First-principles data

hybrid DFT (HSE06) predicts that BaPbHf₂O₆ (Amm2, no. 38) has a computed largest gap near EF of 5.110 eV and a computed ε(lowest unoccupied) − ε(highest occupied) of 5.110 eV.
TM gives the Sc₂Co₂Si(100) surface (Immm, no. 71) (3.8 Å film) an electron work function of 3.7 eV.
DFT (PBEsol) gives the point defect Nb(Hf) in Zn₂HfO₄ (Pbam, no. 55) (1 in 4) (remark: doubtful: two programs disagree under PBEsol) a ΔE_sub of 3.2 eV.
hybrid DFT (HSE06) predicts that HfSnSe₄ (P-3m1, no. 164) has a computed largest gap near EF of 1.137 eV and a computed ε(lowest unoccupied) − ε(highest occupied) of 1.137 eV.
DFT (PBEsol) predicts that MnCu2Ga (Fm-3m) has a lattice parameter along the a axis of 5.843 Å, a mass per unit volume of 8.382 g cm⁻³, a nearest-neighbor distance averaged over all atoms of 2.530 Å and a shortest interatomic distance of 2.530 Å.
DFT (PBEsol) predicts that the ZrNiSi₂(001) surface (Cmcm, no. 63) (7.6 Å film) has a density of electronic states g(E) within roughly 0.2 eV on either side of the Fermi level of 0.524 states/eV per atom.
MEAM (force field) predicts that the TiNi₈(100) surface (I4/mmm, no. 139) (7.4 Å film) has a surface energy γ of 2.3 J m⁻².
MS-PBEl gives the (311) surface of PaO2 (Fm-3m) (8.1 Å film) an electron work function of 2.7 eV.
optB88-vdW predicts that the neutral point defect Nbᵢ in NbW₃S₃Se₅ (Pm, no. 6) (24-atom cell) (remark: doubtful: the cells may differ in a second way, such as a distortion that only some of them made, so their differences needn't come from the stated change) has a density of electronic states g(E) within roughly 0.4 eV on either side of the Fermi level of 0.307 states/eV per atom.
hybrid DFT (HSE06) gives the Ca₂NCl(11-20) surface (P6₃/mmc, no. 194) (5.4 Å film) a nearest-neighbor distance averaged over all atoms of 2.390 Å, a distance between the top and bottom atomic planes of the slab of 4.414 Å and a shortest interatomic distance of 2.191 Å.
DFT (r2SCAN) predicts that the Ir₃Zn₂Ga(010) surface (Cmmm, no. 65) (19.1 Å film) has a surface energy γ of 2.1 J m⁻².
DFT (r2SCAN) gives the point defect Hg(Al) (site 2 of 2) in D022 VAl₃ (I4/mmm, no. 139) (1 in 27) a ΔE_sub of 1.4 eV.